Task: estimate the r²SCAN result for WNi12Al3 (space group P4/mmm).
Answer: electric field gradient Vzz at W 4.22 ×10²¹ V/m² and EFG asymmetry parameter η at the W site 0.00

Task: estimate the r2SCAN+U result for Ni1 O24 P6 Sn2 Ti3 (space group R3).
Answer: electron density-of-states effective mass 27 m₀, electron effective density of states (Nc) at room temperature 3.6e+21 cm⁻³, spacing of the two lowest conduction bands in the spin channel of the CBM 0.00 eV, energy separation to the opposite-spin conduction band minimum 0.00 eV, hole mass 20 m₀ and hole DOS mass mdh 15 m₀